Calculations on the Pt(PF$_{3}$)$_{2}$/Pt(111) adsorption system with rev-vdW-DF2 (remark: some starts fell apart, so it may be short-lived) yield a nearest-neighbor distance from adsorbate Pt to surface Pt of 2.59 Å, a Pt–P bond length in the adsorbate of 2.20 Å and a F–P bond length in the adsorbate of 1.57 Å.